* Cu3Pt3Sc2 in Pmmm, No. 47: r²SCAN V_zz(Sc) 1.99 ×10²¹ V/m², quadrupole asymmetry parameter for scandium 0.88, magnitude of the Sc quadrupole coupling constant 10.6 MHz, position of the highest-frequency peak in the scandium NQR spectrum 2.08 MHz